First-principles data

hexagonal NiSe (space group P63/mmc), (11-20)-plane biaxial strain: -1% | PET-MAD-S 1.6 (machine-learned potential) | energy relative to the unstrained cell: 1.058 meV/atom | mean in-plane stress, positive in tension: -1.194 GPa
TiSiO4 (space group Cmmm), -0.75% biaxial strain in the (010) plane | PET-OMat-S (machine-learned potential) | energy relative to the unstrained cell: 2.469 meV/atom | mean in-plane stress, positive in tension: -5.725 GPa
cubic NaAu2 (space group Fd-3m), (001)-plane biaxial strain: -1.5% | GGA-PBEsol (remark: doubtful: it includes the strain energy of another functional's geometry) | energy relative to the unstrained cell: -3.632 meV/atom
monoclinic CoAu2Ag (space group C2/m), ε_[100] = +0.8%, uniaxial | PET-OMat-S (machine-learned potential) | energy relative to the unstrained cell: 0.202 meV/atom | uniaxial stress, positive in tension: 0.477 GPa
trigonal MoReS2Te2 (space group P3m1), (0001)-plane biaxial strain: -3% | PBE+D3(BJ) (remark: doubtful) | energy relative to the unstrained cell: 20.92 meV/atom
CsSnBrI2 perovskite (space group P4/mmm), (001)-plane biaxial strain: -0.75% | GGA-PBEsol (remark: doubtful) | energy relative to the unstrained cell: 0.839 meV/atom
cassiterite (SnO2), (110)-plane biaxial strain: +2.4% | rigid-ion Morse (force field) | energy relative to the unstrained cell: 20.57 meV/atom | mean in-plane stress, positive in tension: 10.92 GPa
pyrite-type OsSe2, -3.6% (001) biaxial strain, out-of-plane dimension fixed | GGA-PBEsol (remark: doubtful) | energy relative to the unstrained cell: 73.36 meV/atom
orthorhombic Ru4CoNiAl6 (space group Cmmm), (001)-plane biaxial strain: +2% | GGA-PBEsol | energy relative to the unstrained cell: 10.33 meV/atom | mean in-plane stress, positive in tension: 6.293 GPa
trigonal Ge4S7Se (space group P3m1), (0001)-plane biaxial strain: +1% | PBE+D3(BJ) | energy relative to the unstrained cell: 1.862 meV/atom | mean in-plane stress, positive in tension: 1.476 GPa
TiW4 (space group C2/m), -2.25% uniaxial strain along [010] | EAM (force field) | energy relative to the unstrained cell: 8.874 meV/atom | uniaxial stress, positive in tension: -7.711 GPa
rhombohedral MgGeTi2O6 (space group R3), (11-20)-plane biaxial strain: -1.5% | SevenNet-0+D3(BJ) (machine-learned potential) | energy relative to the unstrained cell: -1.927 meV/atom | mean in-plane stress, positive in tension: -1.872 GPa
trigonal HfZr3Nb2N6 (space group P3m1), (0001)-plane biaxial strain: +1% | r²SCAN (remark: doubtful) | energy relative to the unstrained cell: 3.243 meV/atom
tetragonal Li5AgO2S (space group P4/mmm), ε_[100] = -1.5%, uniaxial | MACE-MPA-0 (machine-learned potential) | energy relative to the unstrained cell: 0.804 meV/atom | uniaxial stress, positive in tension: -1.240 GPa
monoclinic Ge2Si3 (space group C2/m), (001)-plane biaxial strain: +1.2% | GGA-PBEsol | energy relative to the unstrained cell: 3.029 meV/atom | mean in-plane stress, positive in tension: 1.879 GPa
orthorhombic GeSi2N4 (space group Imma), (001)-plane biaxial strain: -2.4% | MACE-MPA-0 (machine-learned potential) | energy relative to the unstrained cell: 19.84 meV/atom | mean in-plane stress, positive in tension: -15.27 GPa
Cd2HgZn2S5 (space group Cm), +0.5% uniaxial strain along [010] | GGA-PBE | energy relative to the unstrained cell: 0.086 meV/atom | uniaxial stress, positive in tension: 0.297 GPa
trigonal HfV2C2Si (space group P3m1), (0001)-plane biaxial strain: -2.4% | GGA-PBE (remark: doubtful) | energy relative to the unstrained cell: 13.47 meV/atom
Nb2AlC MAX phase (space group P63/mmc), -1% biaxial strain in the (11-20) plane | MACE-MPA-0 (machine-learned potential) | energy relative to the unstrained cell: 2.540 meV/atom | mean in-plane stress, positive in tension: -2.753 GPa
tetragonal CaTl2Si2 (space group P4mm), (110)-plane biaxial strain: +1% | GGA-PBE | energy relative to the unstrained cell: 1.088 meV/atom | mean in-plane stress, positive in tension: 0.576 GPa
rhombohedral BaSrTi2O6 (space group R3m), (0001)-plane biaxial strain: -0.8% | GGA-PBE | energy relative to the unstrained cell: 1.801 meV/atom | mean in-plane stress, positive in tension: -2.544 GPa
α-TiO, (001)-plane biaxial strain: -1% | r²SCAN | energy relative to the unstrained cell: 3.369 meV/atom | mean in-plane stress, positive in tension: -4.817 GPa
tetragonal Sr2ZrSnO6 (space group I4/m), (001)-plane biaxial strain: -0.75% | PET-MAD-S 1.6 (machine-learned potential) | energy relative to the unstrained cell: 1.376 meV/atom | mean in-plane stress, positive in tension: -2.173 GPa
trigonal In2Al4AsPSb4 (space group P3m1), under +3.38% shear between [1-100] and [11-20] | PBEsol+D3 (remark: doubtful: it includes the strain energy of another functional's geometry) | energy relative to the unstrained cell: 2.482 meV/atom
NiAs-type BaO (space group P63/mmc), (0001)-plane biaxial strain: +0.5% | PBE+SOC | energy relative to the unstrained cell: 0.534 meV/atom | mean in-plane stress, positive in tension: 0.806 GPa
W2MoO9 (space group Cmmm), +1.5% biaxial strain in the (100) plane | MACE-MPA-0 (machine-learned potential) | energy relative to the unstrained cell: 8.908 meV/atom | mean in-plane stress, positive in tension: 5.918 GPa
2H-SiC, (0001)-plane biaxial strain: +1% | GFN1-xTB (tight binding) | energy relative to the unstrained cell: 3.389 meV/atom | mean in-plane stress, positive in tension: 4.723 GPa
orthorhombic TaNbP2 (space group Imm2), +3% (100) biaxial strain, out-of-plane dimension fixed | GGA-PBEsol | energy relative to the unstrained cell: 37.43 meV/atom | mean in-plane stress, positive in tension: 12.26 GPa
rhombohedral Au2In3Sb (space group R3m), (0001)-plane biaxial strain: -1% | GGA-PBEsol (remark: doubtful) | energy relative to the unstrained cell: 1.592 meV/atom
LiFeP2O7 (space group P21), -2% uniaxial strain along [001] | SevenNet-l3i5 (machine-learned potential) (remark: not the ground state) | energy relative to the unstrained cell: 1.417 meV/atom | uniaxial stress, positive in tension: -1.813 GPa
Cu2InGaO4 (space group Pnnm), +1% biaxial strain in the (100) plane | GGA-PBE | energy relative to the unstrained cell: 2.072 meV/atom | mean in-plane stress, positive in tension: 2.757 GPa
monoclinic ScTaCl8 (space group P2), (001)-plane biaxial strain: -1% | optB88-vdW | energy relative to the unstrained cell: 0.738 meV/atom | mean in-plane stress, positive in tension: -0.470 GPa